| Formula | Space group | Case | Functional | Remark | Result |
|---|---|---|---|---|---|
| the gas-phase ion-pair formation e⁻ + V(NH2) → V⁺ + NH2⁻ + e⁻ | - | - | B2GP-PLYP-D3(BJ)//ωB97X-D3(BJ) | not checked against measurements | thermochemical threshold E_th(0 K) 9.27 eV |
| HZO | #7 | C atom occupying an O lattice site (C_O), polar orthorhombic phase, Hf and Zr in alternate (001) planes, charge -1, spin 1/2, on the O site with 2 Hf and 2 Zr at a mean 2.19 Å, about C1 symmetry, nucleus: Hf with 7 O at 2.04 to 2.25 Å, 4.23 Å from the atom with the most spin | r²SCAN on HSE06 geometries | this charge is never the stable one; the isotropic part lacks core polarization | isotropic hyperfine coupling constant of ¹⁷⁷Hf 10.3 MHz; axial hyperfine constant b of hafnium-177 with A∥ = a + 2b 0.62 MHz |
| hydroxylated monoclinic ZrO2(-111), with 2.3 terminal OH, 2.3 bridging OH and 2.3 H2O per nm² | - | reaction O-H* + GaMe3 → O-GaMe2* + CH4 (first ligand exchange), 1.33 nm² simulation cell | r²SCAN+rVV10 | this method missed its lab check on barriers; other bonds change too | forward reaction barrier from the adsorbed state 0.74 eV; overall activation energy, largest rise from any state to a later one, with desorption included 0.74 eV |
| amorphous InGaZnO4 (a-InGaZnO4) | - | O atom (bonded to 1 In, 1 Ga and 1 Zn; 2.75 Å from the defect) at interstitial H (charge -1; as H on metal; nearest metals Zn at 1.6 Å, In at 2.1 Å, Zn at 2.8 Å, In at 3.0 Å and Ga at 3.3 Å) | LAK on r²SCAN geometries | such values missed their lab check; a learned potential made the glass; usually not the lowest form at this charge | C_Q (e²qQ/h) of ¹⁷O 4.93 MHz |
| the reaction Al(acac)(CH3)* → Al(acac)* + CH3* on Ru(0001) | - | acac: acetylacetonate | harmonic transition-state theory on r²SCAN+rVV10//rev-vdW-DF2 | the same calculation in rev-vdW-DF2 missed its lab check on barriers | log10(k_f/s⁻¹) at 200 °C 3.2; log10(k_f/s⁻¹) at 300 °C 4.9; log10(k_f/s⁻¹) at 400 °C 6.0; log10(k_rev/s⁻¹) at 300 °C, per site at unit coverages 6.7 |
| low-cristobalite SiO2 (101) facet terminated by single silanols at 4.9/nm² | - | C atom (in C4H9Cl2HfO; bonded to 3 H and C; one of 3 alike) of the adsorbed product of the step O-HfCl3* + tBuOH → O-HfCl2(OtBu)* + HCl (earlier: HfCl4 binds at O-H and loses Cl as HCl), 0.61 nm⁻² coverage | PBEsol ΔSCF on r²SCAN+rVV10 geometries | not checked against measurements; the product may have lower forms | core-level C 1s binding-energy shift (relative to C bonded to 3 H and C in gaseous tBuOH) -0.32 eV |
| aqueous cleavage of the Si-N bond of Si(NH2)2F-NHSiH3 (a cluster model of silicon nitride) by water (helped by NH4⁺) | - | microsolvated by 3 extra waters, 1 mol/L etchant, associative route | ωB97M-V/SMD//B3LYP-D4 | this method missed its lab check; ωB97M-V's Si-N barriers are far below those from measured etch rates | maximum Gibbs energy rise from the reactants or any minimum to a later transition state at 25 °C 45.7 kJ/mol; log10 k (Eyring, per bond, k in s⁻¹, 25 °C, 1 M etchant) 4.8; log10 of the bimolecular Eyring rate constant per bond (L mol⁻¹ s⁻¹, 25 °C, dilute limit) 4.8 |
| one N atom replacing one O atom in amorphous In-Ga-Zn oxide (In:Ga:Zn atomic ratio 2:3:1) | - | on a host O site, original nearest neighbours Ga (1.87 Å), Ga (2.04 Å), In (2.26 Å) and In (2.41 Å) | HSE06 (relaxed in HSE06) | a learned potential made the glass; not checked against measurements, and a related check on crystals missed; the RPA puts such levels lower in energy; one site in one model; may include the glass's own relaxation | transition level ε(+1/−1) measured down from the CBM 1.27 eV |
| niobium carbide(110) surface | #225 | Nb site 1.60 Å under the highest surface atom, stepped slab, 15.8 Å thick, 4.48 × 6.34 Å² cell | r2SCAN meta-GGA | may depend on the slab's thickness; r2SCAN probably overstates the clean faces' magnetism | q_Bader 1.69 e; minimum Nb-C distance 2.106 Å |
| pristine W(110) | - | reaction AcOH → OAc* + H* (by O-H scission; AcOH = acetic acid), 1.13 nm² supercell, gas pressure 10 Pa | transition-state theory on rev-vdW-DF2//r²SCAN+rVV10 | this method missed its lab check on sticking probabilities; the adsorbed molecule has a nearly broken bond; with estimated vibrations | Arrhenius parameter E_a for the rate constant from the adsorbed state at 250 °C 0.75 eV; log10 of the surface reaction rate constant relative to the adsorbed state, k in s⁻¹, T = 250 °C 7.9 |
| splitting of chemisorbed Ti(C2H5)I3 into adsorbed Ti(C2H4)I3 and a hydrogen adatom on Al-terminated Al3Ti(110) | - | - | r²SCAN+rVV10//rev-vdW-DF2 | this method puts whole depositions too far uphill; may include the slab's own magnetism | reaction energy E_rxn, non-interacting separate adsorbates 0.41 eV |
| amorphous indium zinc oxide with an atomic In:Zn ratio of 2:1 | - | In atom (neighbours O at 2.08, 2.10, 2.13, 2.18 and 2.23 Å; nearest metal In at 3.12 Å; 4.67 Å from the defect) at an O vacancy (charge +1; the missing O was bonded to 3 In; nearest metals In at 1.5 Å, In at 1.9 Å, In at 3.4 Å, Zn at 3.5 Å and In at 3.5 Å) | r2SCAN meta-GGA | not checked against measurements; a learned potential made the glass; it may ionize in a larger cell; this method's Ga and In couplings were 30 to 70% too small in two measured radicals; the isotropic part lacks core polarization; this form is never the stable one in HSE06 | isotropic ¹¹⁵In HFCC 114 MHz; ¹¹⁵In hyperfine interaction along the principal axis of weakest coupling 112 MHz; ¹¹⁵In HFCC (intermediate-magnitude principal component) 112 MHz; principal value of A(¹¹⁵In) with the largest magnitude 118 MHz |
| gas-phase reaction Mo((CH3)3CN)2(N(CH3)2)2 → Mo((CH3)3CN)2(N(CH3)2) + N(CH3)2 | - | - | PBE0-D3(BJ) | not checked against measurements | molar reaction enthalpy at 298 K 303.2 kJ/mol; ΔS_reaction (T = 298 K, P = 1 bar) 201 J/(mol K) |
| zinc oxide | #186 | wurtzite phase, under uniaxial tensile stress in the [0001] direction | r2SCAN meta-GGA | - | strain energy at 1% tensile strain 0.6 meV per atom; strain energy at 2.5% tensile strain 3.5 meV per atom; strain energy at 5% tensile strain 14.6 meV per atom; strain energy at 7.5% tensile strain 33.6 meV per atom; strain energy at 10% tensile strain 61.1 meV per atom; strain energy at 12.5% tensile strain 96.8 meV per atom |
| a free-standing (111) film of 5 cation layers cut from polar orthorhombic (Pca21) HfO2 | - | polar axis c, with 3 H2O taken up on each face and 1 × (H⁺ taken off on the positive face and H⁺ added on the negative face) per 45 Å² cell | LDA on r²SCAN+rVV10 geometries | not checked against measurements; sensitive to the arrangement of H | vacuum level difference between the polar faces (positive minus negative) 0.84 eV |
| Gd-substituted polar orthorhombic HfO2 with Gd on 12.5% of cation sites and 3.12% of the O sites vacant to compensate it | - | stress-free, Hf28Gd4O62 SQS supercell, one configuration | DFT (PBEsol) | not checked against measurements | average high-frequency dielectric constant ε_∞ 5.01 |
| pristine Cu(111) | - | inhibitor layer of benzoic acid (bound by PhCOOH → C7H5O2* + ½ H2), 1.48 nm² periodic slab model | RPBE//r²SCAN+rVV10 | r2SCAN+rVV10 missed its lab check on layers' densities and losses | areal density at saturation (limit: no sites left, or further molecules bound more than 0.6 eV less strongly than the first) 4.0 molecules per nm² |
| H/InN(0001) | - | reaction GaH(g) + H* → GaH2* (insertion in a surface bond) at a surface In atom, 75% H coverage of the top-layer atoms, lateral cell area 1.30 nm² | rev-vdW-DF2//r²SCAN+rVV10 | not checked against measurements | pre-reaction adsorption energy, negative when bound -2.17 eV; energy of the product relative to the separated reactants -1.29 eV |
| otherwise uncovered (001) face of silicon in its 2×1 reconstruction | - | band of the Sn-H stretch of SnH bonded to three Si (one mode per cell) at the reacting site before the step Cl* + H* → HCl(g) (at neighbouring atoms of two dimers in one row (Si-Cl and Sn-H)), slab model with a cell area of 2.4 nm² | DFT (PBEsol) | not checked against measurements | per-cell infrared absorption intensity for light polarized normal to the surface 28 km/mol |
| reaction Rh(C2H4)2(Cp)* + H* → Rh(C2H4)2* + CpH* on Rh(211) | - | - | RPBE//rev-vdW-DF2 | this method puts whole depositions too far uphill; a pose with a barely broken bond is lower | reaction energy E_rxn, non-interacting separate adsorbates -1.87 eV |
| amorphous Ga2O3 (a-Ga2O3) | - | Ga atom (bonded to 4 O; 3.50 Å from the defect) at interstitial H (charge +1; as a hydroxyl; nearest metals Ga at 2.4 Å, Ga at 2.4 Å, Ga at 2.7 Å, Ga at 2.7 Å and Ga at 2.7 Å) | r2SCAN meta-GGA | such values missed their lab check; a learned potential made the glass | ⁷¹Ga quadrupolar coupling constant C_Q -20.1 MHz; η (EFG) 0.38 |
| a-In–Ga–Zn–O with cation ratio In:Ga:Zn = 1:2:1 | - | Ga atom (bonded to 5 O; 3.45 Å from the defect) at an O vacancy (charge 0; the missing O was bonded to 1 In and 2 Ga; nearest metals Ga at 1.4 Å, In at 1.7 Å, Ga at 2.9 Å, Zn at 3.3 Å and Ga at 3.4 Å) | HSE06 on r²SCAN geometries | such values missed their lab check; a learned potential made the glass | ⁷¹Ga quadrupolar coupling constant C_Q 9.5 MHz |
| Cl in place of one N atom in the top plane of the TiN(100) surface | - | Cl displaced from the lattice site after relaxation | rev-vdW-DF2 | this method missed its lab check on pure metals; run without spin, though it may be magnetic | substitution energy (Cl taken from gaseous HCl minus ½ H2, N returned to gaseous NH3 minus 3/2 H2) -0.20 eV; segregation energy E_seg with respect to the same type of site at a depth of 4.3 Å (negative if this site is favoured) -4.67 eV |
| free pair of neutral rubidium and lead atoms | - | minimum-energy electronic state among those found | scalar-relativistic r²SCAN | - | energy of the HOMO with the atoms 0.35 Å apart -3.54 eV; energy of the HOMO with the atoms 0.4 Å apart -3.17 eV; energy of the HOMO with the atoms 0.45 Å apart -3.16 eV; energy of the HOMO with the atoms 0.5 Å apart -3.72 eV; energy of the HOMO with the atoms 0.6 Å apart -2.98 eV; energy of the HOMO with the atoms 0.7 Å apart -3.17 eV |
| w-GaN:Sc with Sc at 16.7% of cation sites | - | zero external stress, single Ga40Sc8N48 SQS cell, concerted ferroelectric switching via layered hexagonal geometry | DFT (PBEsol) | the same calculation in r2SCAN+rVV10 missed its lab check; real films switch at far lower fields | intrinsic coercive field from the maximum slope of the switching path, forward 28.9 MV/cm; intrinsic coercive field from max. dE/dP along the path, backward switching 28.9 MV/cm |
| amorphous In-Zn oxide (In:Zn = 1:2) | - | Zn atom (bonded to 4 O at 1.90 to 2.05 Å), defect-free, quenched sample 1 | LAK on r²SCAN geometries | such values missed their lab check; a learned potential made the glass | C_Q(⁶⁷Zn) -28.2 MHz |
| SiH2F2* dissociation to SiHF2* + H* on Si-terminated RhSi(011), a MnP-type structure indexed with b < a < c | - | - | RPBE//rev-vdW-DF2 | not checked against measurements | reaction energy E_rxn, non-interacting separate adsorbates -0.89 eV |
| free pair of neutral lithium and iron atoms | - | μ < 0 if Fe is δ−, lowest-energy electronic solution found | scalar-relativistic r²SCAN | - | μ(R = 0.07 Å) 1.20 D; μ(R = 0.1 Å) 1.25 D; μ(R = 0.125 Å) 1.74 D; μ(R = 0.15 Å) 1.78 D; μ(R = 0.2 Å) 1.79 D; μ(R = 0.25 Å) 1.83 D |
| gas-phase dissociative electron attachment e⁻ + V(OiPr)2 → V(OiPr) + OiPr⁻ | - | - | B2GP-PLYP-D3(BJ)//ωB97X-D3(BJ) | not checked against measurements | thermochemical threshold E_th(0 K) 3.26 eV |
| gaseous MoCpH(CO)2⁻ | - | doublet, anion of: dicarbonyl(cyclopentadienyl)hydridomolybdenum | ωB97X-D3(BJ) | - | Hirshfeld atomic charge of Mo 0.23 e; Hirshfeld (stockholder) charge of coordinated cyclopentadienyl -0.37 e; Hirshfeld (stockholder) charge of the terminal H directly attached to the central Mo -0.20 e; minimum Hirshfeld charge on a single CO ligand -0.34 e; highest Hirshfeld charge on any carbonyl ligand -0.33 e; Hirshfeld ρ_s(Mo) 0.70 |
| intermediate in the aqueous cleavage of the Si-Cl bond of SiCl(OH)2-Cl by water (helped by HF) | - | 3 further explicit waters, etchant at 1 mol/L, associative path; at this point: adduct | B3LYP-D4/C-PCM | - | r(Si–Cl_leaving) 2.309 Å |
| N on O's site in amorphous In2O3 | - | at an O site originally bonded to In at 2.12 Å, In at 2.15 Å, In at 2.17 Å, In at 2.47 Å, Fermi level at the conduction band minimum, against ½N2 and ½O2 | HSE06 hybrid DFT | a learned potential made the glass; not checked against measurements, and a related check on crystals missed; one site in one model; includes a lasting rearrangement of the glass | E_f (q = +1) 4.44 eV |